According to G₀W₀@r2SCAN (with r2SCAN's spin-orbit coupling added), Bi₁₀Mo₃O₂₄ (C2) has a calculated lowest direct energy gap at the G0W0 level including spin–orbit interaction of 4.14 eV and a smallest vertical gap minus band gap by single-shot GW including spin-orbit effects of 0.01 eV.

At the G₀W₀@r2SCAN level, Ca₄N₂S (Pnma) shows a calculated lowest direct energy gap at the G0W0 level including spin–orbit interaction of 3.17 eV and a smallest vertical gap minus band gap by single-shot GW including spin-orbit effects of 0.00 eV.

According to G₀W₀@r2SCAN (with r2SCAN's spin-orbit coupling added), rhombohedral perovskite CsGeI₃ has a calculated lowest direct energy gap at the G0W0 level including spin–orbit interaction of 1.32 eV and a smallest vertical gap minus band gap by single-shot GW including spin-orbit effects of 0.00 eV.

At the G₀W₀@r2SCAN (with r2SCAN's spin-orbit coupling added) level, Sr₁₂Al₁₄O₃₃ (I-4) shows a calculated lowest direct energy gap at the G0W0 level including spin–orbit interaction of 3.59 eV and a smallest vertical gap minus band gap by single-shot GW including spin-orbit effects of 0.00 eV.

According to G₀W₀@r2SCAN (with r2SCAN's spin-orbit coupling added), LaWN₃ (C2/c) has a calculated lowest direct energy gap at the G0W0 level including spin–orbit interaction of 3.62 eV and a smallest vertical gap minus band gap by single-shot GW including spin-orbit effects of 0.05 eV.

At the G₀W₀@r2SCAN (with r2SCAN's spin-orbit coupling added) level, Ag2CdGeTe4 (I-4) shows a calculated lowest direct energy gap at the G0W0 level including spin–orbit interaction of 0.59 eV and a smallest vertical gap minus band gap by single-shot GW including spin-orbit effects of 0.00 eV.

At the G₀W₀@r2SCAN (with r2SCAN's spin-orbit coupling added) level, AlSb shows a calculated lowest direct energy gap at the G0W0 level including spin–orbit interaction of 2.23 eV and a smallest vertical gap minus band gap by single-shot GW including spin-orbit effects of 0.41 eV.

According to G₀W₀@r2SCAN (with r2SCAN's spin-orbit coupling added), K₂Cd(SeO₄)₂·2H₂O (P-1) has a calculated lowest direct energy gap at the G0W0 level including spin–orbit interaction of 6.77 eV and a smallest vertical gap minus band gap by single-shot GW including spin-orbit effects of 0.15 eV.

At the G₀W₀@r2SCAN level, B₆P (R-3m) shows a calculated lowest direct energy gap at the G0W0 level including spin–orbit interaction of 3.63 eV and a smallest vertical gap minus band gap by single-shot GW including spin-orbit effects of 0.27 eV.

At the G₀W₀@r2SCAN level, Ca₂V₂O₇ (P-1) shows a calculated lowest direct energy gap at the G0W0 level including spin–orbit interaction of 5.21 eV and a smallest vertical gap minus band gap by single-shot GW including spin-orbit effects of 0.04 eV.

At the G₀W₀@r2SCAN (with r2SCAN's spin-orbit coupling added) level, Te₅O₄F₂₂ (I4₁/a) shows a calculated lowest direct energy gap at the G0W0 level including spin–orbit interaction of 7.46 eV and a smallest vertical gap minus band gap by single-shot GW including spin-orbit effects of 0.00 eV.

According to G₀W₀@r2SCAN (with r2SCAN's spin-orbit coupling added), ZnBe₂Se₃ (Cc) has a calculated lowest direct energy gap at the G0W0 level including spin–orbit interaction of 4.40 eV and a smallest vertical gap minus band gap by single-shot GW including spin-orbit effects of 0.38 eV.

According to G₀W₀@r2SCAN (with r2SCAN's spin-orbit coupling added), WN₂ (P6₄22) has a calculated lowest direct energy gap at the G0W0 level including spin–orbit interaction of 1.69 eV and a smallest vertical gap minus band gap by single-shot GW including spin-orbit effects of 0.10 eV.

According to G₀W₀@r2SCAN, Ca₅Si₂N₆ (C2/m) has a calculated lowest direct energy gap at the G0W0 level including spin–orbit interaction of 4.41 eV and a smallest vertical gap minus band gap by single-shot GW including spin-orbit effects of 0.14 eV.

At the G₀W₀@r2SCAN level, akimotoite (MgSiO₃) shows a calculated lowest direct energy gap at the G0W0 level including spin–orbit interaction of 9.81 eV and a smallest vertical gap minus band gap by single-shot GW including spin-orbit effects of 0.11 eV.

According to G₀W₀@r2SCAN (with r2SCAN's spin-orbit coupling added), ilmenite-type TlSbO₃ (R-3) has a calculated lowest direct energy gap at the G0W0 level including spin–orbit interaction of 4.34 eV and a smallest vertical gap minus band gap by single-shot GW including spin-orbit effects of 0.27 eV.

At the G₀W₀@r2SCAN (with r2SCAN's spin-orbit coupling added) level, Zn2Al2S5 (P21) shows a calculated lowest direct energy gap at the G0W0 level including spin–orbit interaction of 4.82 eV and a smallest vertical gap minus band gap by single-shot GW including spin-orbit effects of 0.00 eV.

According to G₀W₀@r2SCAN (with r2SCAN's spin-orbit coupling added), Ga2AlN3 (Cmc21) has a calculated lowest direct energy gap at the G0W0 level including spin–orbit interaction of 4.46 eV and a smallest vertical gap minus band gap by single-shot GW including spin-orbit effects of 0.00 eV.

At the G₀W₀@r2SCAN (with r2SCAN's spin-orbit coupling added) level, SrHfO3 (Pnma) shows a calculated lowest direct energy gap at the G0W0 level including spin–orbit interaction of 6.47 eV and a smallest vertical gap minus band gap by single-shot GW including spin-orbit effects of 0.00 eV.

According to G₀W₀@r2SCAN (with r2SCAN's spin-orbit coupling added), BaAg₂SiS₄ (I222) has a calculated lowest direct energy gap at the G0W0 level including spin–orbit interaction of 2.59 eV and a smallest vertical gap minus band gap by single-shot GW including spin-orbit effects of 0.47 eV.

At the G₀W₀@r2SCAN (with r2SCAN's spin-orbit coupling added) level, Ga4As3P (P-43m) shows a calculated lowest direct energy gap at the G0W0 level including spin–orbit interaction of 1.70 eV and a smallest vertical gap minus band gap by single-shot GW including spin-orbit effects of 0.00 eV.

According to G₀W₀@r2SCAN, AlN has a calculated lowest direct energy gap at the G0W0 level including spin–orbit interaction of 6.41 eV and a smallest vertical gap minus band gap by single-shot GW including spin-orbit effects of 0.00 eV.

At the G₀W₀@r2SCAN (with r2SCAN's spin-orbit coupling added) level, K₃TeF₇ (P4/mbm) shows a calculated lowest direct energy gap at the G0W0 level including spin–orbit interaction of 7.05 eV and a smallest vertical gap minus band gap by single-shot GW including spin-orbit effects of 0.22 eV.

At the G₀W₀@r2SCAN (with r2SCAN's spin-orbit coupling added) level, In₂Ga₄O₉ (C2/m) shows a calculated lowest direct energy gap at the G0W0 level including spin–orbit interaction of 4.24 eV and a smallest vertical gap minus band gap by single-shot GW including spin-orbit effects of 0.03 eV.